r²SCAN+rVV10 gives a single Cu adatom at a close-packed Cu(100) step with Ag occupying half of the edge sites in alternation (remark: the adatom is metastable, as it's lower once it enters or rearranges the surface; the added element's arrangement is assumed) a step-foot site energy referenced to the terrace of -0.511 eV.